With DD-RSH-CAM, we obtain for vanadium substituting for boron in BN in No. 216 a nearest-neighbour V–N distance, charge state -1 of 1.85 Å and a distance of the V atom from the lattice site, charge -1 of 0.07 Å.